{"formula": "WSSe", "case": "ultrathin sheet", "xc": "PBEsol", "hole effective mass mh* harmonically averaged over directions [m₀]": 0.432}
{"formula": "Ba₂CsPI₂", "sg": "P-6m2", "case": "lattice fixed to that of CsBa₂PBr₂", "xc": "LDA", "remark": "doubtful", "hole effective mass mh* harmonically averaged over directions [m₀]": 1.215}